When Th diffusion along the Σ3 (112)[1-10] symmetric tilt grain boundary in fcc Ir is calculated with GGA-PBEsol (remark: the same calculation in r2SCAN missed its lab check), the energy barrier for migration along [1-10] of the pair formed by Th on an Ir site and an Ir vacancy is 2.84 eV and the energy barrier for migration along [11-1] of the pair formed by Th on an Ir site and an Ir vacancy is 3.67 eV.
When a single Co adatom on Cu(111) with a quarter monolayer of O is calculated with transition-state theory on PBEsol with r²SCAN+rVV10's prefactor (remark: not checked against measurements; the adatom is metastable, as it's lower once it enters or rearranges the surface; the added element's arrangement is assumed), the per-path rate constant for hopping in the lowest-barrier direction at 25 °C is 0.00040 s⁻¹, the per-path rate constant for hopping in the lowest-barrier direction at 100 °C is 0.68 s⁻¹, the per-path rate constant for hopping in the lowest-barrier direction at 250 °C is 3300 s⁻¹ and the per-path rate constant for hopping in the lowest-barrier direction at 400 °C is 370000 s⁻¹.
When an H atom (neighbours Zn at 1.63 Å (which has 3 O), Zn at 1.72 Å (3 O); nearest O at 2.50 and 2.62 Å) at interstitial H (charge -1; as H on metal; nearest metals Zn at 1.6 Å, Zn at 1.7 Å, Zn at 2.8 Å, Zn at 2.8 Å and Ga at 2.9 Å) in amorphous phase of In-Ga-Zn-O with 1:3:6 cation stoichiometry is calculated with LAK on r²SCAN geometries (remark: such values missed their lab check, which had only other elements; a learned potential made the glass; usually not the lowest form at this charge; includes a lasting rearrangement of the glass), the ²H quadrupole coupling C_Q (eQV_zz/h) is 0.057 MHz and the asymmetry parameter η of the electric field gradient tensor is 0.58.
We ran HISS + transition-state theory with r²SCAN prefactors on a-In-Zn-O (In:Zn = 5:1) containing an Cl_i defect (mean value over the sites) (remark: a learned potential made the glass; not checked against measurements; a lower hop is often missed; one hop doesn't show how mobile it is) and found that its lg of the lowest-barrier Cl migration-hop rate in s⁻¹, charge -1, at 100 °C is -5.6, its lg of the lowest-barrier Cl migration-hop rate in s⁻¹, charge -1, at 250 °C is -0.3 and its lg of the lowest-barrier Cl migration-hop rate in s⁻¹, charge -1, at 400 °C is 2.6.
When S migration by the interstitial mechanism in Ta (P42/mnm) is calculated with RPBE on rescaled r²SCAN geometries (remark: not checked against measurements), the classical migration barrier in the [001] direction (no zero-point correction) is 0.97 eV and the activation energy for migration parallel to [001] including r2SCAN zero-point energy is 0.96 eV.
When polar orthorhombic HfO2 with Ti substituting for 6.25% of the cations (film orientation (001), biaxial strain +1%, one Hf30Ti2O64 SQS, switching path: uniform, polar ↔ spacer layer swap) is calculated with r²SCAN+rVV10 (remark: not checked against measurements; the path passes a structure below both polar states), the ferroelectric switching barrier is 35.1 meV per formula unit.
We ran RPBE//rev-vdW-DF2 on N(CH3)2 adsorbed on Si-terminated tetragonal MoSi2(112) precovered with 1.2 N(CH3)2 per nm² (surface cell area 1.65 nm²) (remark: the same calculation in rev-vdW-DF2 missed its lab check on clean surfaces) and found that its formation energy relative to CH4(g), NH3(g) and H2(g) is 1.62 eV.
We ran GGA-PBEsol on tetragonal (P42/nmc) ZrO2 with Ca on 6.25% of the cation sites and Nb on 12.5% of the cation sites (stress-free, one quasi-random Zr26Nb4Ca2O64 cell) (remark: not checked against measurements) and found that its calculated band gap Eg (counting any defect levels) is 3.11 eV.
When an O atom (bonded to 1 In and 2 Zn; 3.64 Å from the defect) at an O vacancy with one H 3.6 Å away (charge -1; as H on metal; the missing O was bonded to 2 In and 2 Zn; the metals nearest to the vacant site are In at 1.8 Å, In at 2.1 Å, Zn at 2.3 Å, Zn at 2.4 Å and In at 3.5 Å) in amorphous In-Ga-Zn oxide (In:Ga:Zn = 1:1:4) is calculated with LAK on r²SCAN geometries (remark: such values missed their lab check; a learned potential made the glass; it may ionize in a larger cell; metals trap two of the electrons, and in HSE06 such forms are almost never as stable as charge +1), the NQCC C_Q for ¹⁷O is 4.04 MHz.
When the reaction Hf* + 4 F* + 4 SiI4(g) → HfI4(g) + 4 SiFI3(g) at the added Hf atom (originally bonded to 6 F) on HfF4(100) with one added HfF4 unit (1.52 nm² cell) is calculated with r²SCAN+rVV10 (remark: this method missed its lab check on which materials etch), the ΔE_overall per atom removed is 1.14 eV.
We ran HSE06 on r²SCAN geometries on an In atom (bonded to 5 O; 3.64 Å from the defect) at interstitial H (charge -1; as H on metal; nearest metals Ga at 1.7 Å, Ga at 1.9 Å, Ga at 2.8 Å, Ga at 2.9 Å and In at 3.3 Å) in amorphous phase of In-Ga-Zn-O with 3:2:1 cation stoichiometry (remark: such values missed their lab check, which had only other elements; a learned potential made the glass; usually not the lowest form at this charge) and found that its C_Q(¹¹⁵In) is -367 MHz.
When the band of the antisymmetric deformation of CH3 bonded to Al (2 modes per cell) at the reacting site after the step AlMe2(OiPr) → AlMe(OiPr)* + Me* on clean (0001) surface of ruthenium (cell area 1.0 nm²) is calculated with rev-vdW-DF2 (remark: such values missed their lab check in r2SCAN+rVV10; the product may have lower forms), the intensity-weighted centroid of the harmonic frequencies is 1389 cm⁻¹.